Calculated properties

Compound, Space group, Case, Theory, Remark, Result
low-cristobalite SiO2(101) (single-silanol coverage: 4.9 nm⁻²), -, "band of the bend of OH bonded to Si (the higher in wavenumber of 2 such; one mode per cell) at the reacting site after the step Mg-O-H* + Hf(NMe2)4 → Mg-O-Hf(NMe2)3* + HNMe2 (earlier: MgCp2 binds at O-H and loses Cp as CpH, then H2O replaces the grafted group's Cp with OH, releasing CpH), computational cell 1.6 nm² in area", rev-vdW-DF2, such values missed their lab check in r2SCAN+rVV10; the product may have lower forms, harmonic frequency 1165 cm^-1
reaction AlI3* → AlI2* + I* on Al-terminated γ-TiAl(110) precovered with 17.5 F per nm², -, slab area 1.37 × 10⁻¹⁴ cm² per cell, harmonic transition-state theory on optB88-vdW//rev-vdW-DF2, "the same calculation in rev-vdW-DF2 missed its lab check on clean surfaces' barriers; the layer has a lower arrangement that the search missed; the surface itself rearranges; the layer rearranges into a lower form than its reference; the search may have missed a lower arrangement of the layer; may include a further rebuilding of the surface; the path may rise further; any barrier to entering the layer is left out; only an estimate, as no saddle converged; may be too fast, as any rise to the separated fragments isn't counted", "base-10 logarithm of the reaction probability per incident gas molecule at 300 °C, if not blocked by the layer 0.0"
activated complex in the gas-phase protolytic reaction between Ru(OH)Cl3 and H2O that yields Ru(OH)2Cl2 and HCl, -, singlet-state reaction, ωB97X-D3(BJ), -, Ru-Cl distance (breaking bond) 2.46 Å; Mayer bond index of the breaking Ru···Cl bond 0.61; H-O distance (breaking bond) 1.21 Å; Mayer bond index of the breaking H···O bond 0.41; distance between the Ru and O atoms of the bond being made 1.89 Å; Mayer bond order of the developing ruthenium–oxygen bond 0.73
polar o-phase (Pca21) ZrO2 (001) film with 5 layers of metal ions and vacuum on both sides, -, "polar axis along c, clean surfaces, labeled by the as-cut polarization", LDA on r2SCAN+rVV10 geometries, "not checked against measurements; the film left that phase as it relaxed, and what it became depends on the search", slab energy in excess of the bulk crystal divided by the total area of both surfaces 1.833 J/m²; vacuum level offset ΔE_vac (positive polar face minus negative polar face) -0.04 eV
aqueous acid attack by H3O⁺ on cluster-modeled SiO2 (Si(OSiH3)F2-OSiH3) with hydrolytic Si-O bond rupture, -, "associative pathway, 2 additional explicit waters, etchant concentration 1 mol/L", PBE0-D3(BJ)/SMD//B3LYP-D4, "this method missed its lab check; probably too high, as the hydronium must stay beside the bond", "free energy of the pre-reaction complex with respect to the isolated reactants at 25 °C 34.4 kJ mol⁻¹; Gibbs energy of activation Δ‡G for TS1 measured from the isolated reactants (formation of the Si-O bond, 25 °C) 80.8 kJ mol⁻¹; G(first intermediate, adduct) − G(separated reactants) at 25 °C 76.9 kJ mol⁻¹; G_rel of the 2nd TS (H transfer, 25 °C, reference: reactants at infinite separation) 77.5 kJ mol⁻¹; relative free energy at 25 °C of the adduct formed as the second intermediate, with the sum of the isolated reactants set to zero 78.3 kJ mol⁻¹; Gibbs energy ΔG at 25 °C of the third intermediate (an adduct) referenced to infinitely separated reactants 82.9 kJ mol⁻¹"
the reaction CH2C(CH)N* → CH2CCH* + N* on Al/Cu-terminated θ-CuAl2(101), -, -, r2SCAN+rVV10//rev-vdW-DF2, the same calculation in rev-vdW-DF2 missed its lab check; the surface itself rearranges, "intrinsic activation energy of the surface step, from the adsorbed reactant 1.03 eV"
zinc blende ZnS, F-43m, "S-site vacancy neighboring Al replacing Zn, global-minimum configuration found for each charge state", HSE06, the pair may not be bound; not checked against measurements, (-1/+1) level relative to the valence band maximum 2.58 eV; ∂(ε(+1/-1) − E_VBM)/∂P -35 meV/GPa; pressure coefficient of E_C − ε(+1/-1) 98 meV/GPa
ordered Hf0.5Zr0.5O2, P21, "interstitial Ag, ordered structure, atoms exchanged with the bulk elements", r2SCAN with HSE06 band edges, a lower state may be missing; not checked against measurements, defect formation energy at mid-gap 5.69 eV; thermodynamically stable charge state at E_F = E_VBM + E_g/2 1 e
β-Ga2O3, C2/m, "Li on Ga's site next to a vacancy of O, on the Ga site with 6 O neighbours at a mean 2.00 Å and the O site with 3 Ga neighbours at a mean 1.87 Å, net spin 1 μB at charge -1 and 0 μB at charge -2, in a metastable form at charge -1", HISS, one charge is never the lowest (negative U); such values missed their lab check, vertical emission energy for radiative electron capture at charge state -1 0.51 eV; E_abs for electron photoemission to the conduction band from q = -2 (vertical) 3.58 eV
o-HfO2, Pca21, "Ta replacing Hf neighboring C replacing O, charge +3, at a 3-fold site of O, C1 symmetry, local vibrational mode: the only one", PBEsol at r2SCAN's lattice, "its lab check passed, but had no case like this", harmonic vibrational frequency 958 cm^-1
h-BN, P63/mmc, "interstitial H neighboring N on the B site, at the measured lattice, charge -2, spin 1/2, about C1 symmetry, nucleus: H with 1 N at 1.05 Å, part of the defect, 2.74 Å from the atom with the most spin", HSE06, -, smallest-magnitude principal value of the ¹H hyperfine tensor -9.00 MHz; median-magnitude eigenvalue of A(¹H) -10.3 MHz; ¹H A-tensor principal component of greatest magnitude 13.4 MHz
C, Fd-3m, "O on C's site, charge -2, Cs but nearly C2v symmetry, atom: the defect's O, with 2 C as neighbours", HSE06 at r2SCAN's lattice, -, Einstein frequency along the stiffest axis (all other atoms fixed) 1012 cm^-1
diffusion of the pair of substitutional As and a vacancy on Si sites along the Σ5 (001) twist grain boundary in diamond-cubic Si, -, charge 0, r2SCAN, not checked against measurements, [-130] migration barrier 2.58 eV
gas-phase dissociative electron attachment e⁻ + LaH(iPr)2 → LaH(iPr) + iPr⁻, -, -, r2SCAN-D4//ωB97X-D3(BJ), not checked against measurements, thermochemical threshold at 0 K 2.72 eV
initial complex formed between RhCl3 and PH3 in the gas phase before the oxidative-addition step that yields RhH(PH2)Cl3, -, S = 0, ωB97X-D3(BJ), a ground state's spin is unsure, entropy relative to the separated reactants at 298 K and 1 bar -151.4 J/(mol K)
amorphous In-Ga-Zn-O (In:Ga:Zn = 1:1:2), -, "O atom (bonded to 1 In, 1 Ga and 1 Zn; 3.52 Å from the defect) at an O vacancy (charge +2; the missing O was bonded to 4 Zn; nearest metals Zn at 2.2 Å, Zn at 2.5 Å, Zn at 2.6 Å, Ga at 3.3 Å and Ga at 3.6 Å)", r2SCAN, such values missed their lab check; a learned potential made the glass, ¹⁷O quadrupolar coupling constant C_Q 4.14 MHz; EFG asymmetry parameter η 0.75
Cr substituting for Al at the Σ3 (111)[1-10] symmetric tilt grain boundary in RuAl with the CsCl structure, -, area per solute atom of 0.62 nm², r2SCAN, not checked against measurements; the fracture surfaces are metastable, "solute-induced change in the work of separation per solute atom in the Rice-Wang model, lowest-energy site on either fracture surface (negative = embrittling) -0.36 eV; solute-induced change in work of separation, with the solute at its most stable site on either fracture surface -0.09 J/m²; surface segregation energy from a substitutional site in bulk RuAl, solute at its most stable site on either fracture surface (negative if bound) -0.30 eV"
vapor-phase oxidative addition (OA) step MoI4 + H2O → MoH(OH)I4, -, -, r2SCAN-D4 on a saddle from the learned potential OrbMol-v2, not checked against measurements; DFT didn't confirm this saddle, E_el(TS) − ΣE_el(isolated reactants) for the singlet path 174.2 kJ mol⁻¹
Hf(MeCp)2Me(OMe) adsorbed on bare β-Mo2N(001), -, "coverage 0.69 per nm², intact", vdW-DF2, "the same calculation in r2SCAN+rVV10 missed its lab check; partly dissociated, with a bond stretched by over 18%; the surface is metastable, as it has a lower form", adsorbate binding energy E_b (more negative = stronger binding) -0.82 eV
non-crystalline SnO2, -, "one Kr atom, at rest in the deepest energy well of a single cell, centered 2.28 Å from the closest atom of the undisturbed matrix, with a closest contact of 2.65 Å between Kr and O", r2SCAN+rVV10, a learned potential made the glass, "ω_harm of the guest (highest mode, fixed host) 180 cm^-1; harmonic vibrational frequency of the guest's 2nd highest mode with the glass atoms frozen 120 cm^-1; 3rd highest harmonic eigenfrequency of the guest with the glass immobilised 100 cm^-1"
an extra La atom in borosilicate glass with four B to 15 Si, -, "charge +1, Fermi level at mid-gap, mean over cells' lowest sites", HSE06 on r2SCAN geometries, not checked against measurements; the glass is a bond-switching model, solution energy with a gas-phase La atom as reference -5.31 eV
InP, F-43m, "substitutional Ge on the In site at the P core of the Lomer edge dislocation, Burgers vector 1/2⟨110⟩, line along ⟨110⟩, glide plane (001), core structure: 5/7 ring, one defect per 16.7 Å of line", r2SCAN, the crystal between the cell's cores is strongly sheared, "Ge nearest-neighbour distance at the dislocation core (q = +1) 2.31 Å; q_Löwdin(Ge) at the dislocation core, defect charge q = +1 0.37 e; distance r from the core center, most stable site, charge state +1 4.7 Å; excess Voronoi volume, in the undecorated dislocation core, of the lowest-energy site for defect charge +1 -8.1 %"
shorted capacitor of tetragonal (P42/nmc) ZrO2 (100) between O-ended IrO2(100) electrodes, -, "8 cation planes thick, clamped to the polar phase's lattice, pseudocubic indices, fourfold axis in the plane along the polar phase's long axis, rutile IrO2 strained to fit the film, single domain, planes counted from an interface, mean of both sides", r2SCAN+rVV10, not checked against measurements, layer-averaged cation Bader charge (cation layer 1) 2.65 e; layer-averaged cation Bader charge (cation layer 2) 2.68 e; layer-averaged cation Bader charge (cation layer 3) 2.68 e; layer-averaged cation Bader charge (cation layer 4) 2.68 e
amorphous silicon oxycarbide with 9% C and no H (modelled as Si42C10O64), -, "reaction Si-O + HBr → Si-Br + H-O of one molecule with one Si-O bond, at one 1.67 Å bond picked as typical, with the attacked Si bonded to 3 O and 1 C, and the leaving O to 2 Si at an angle of 131° to the bond, in the product", r2SCAN+rVV10, the glass is a bond-switching model, separation between the Si under attack and the departing O 4.20 Å; interatomic distance from the attacked Si center to the Br of the reacting molecule 2.19 Å; Br(molecule)–H(transferred) distance 2.09 Å; O···H distance (leaving atom to transferred atom) 0.97 Å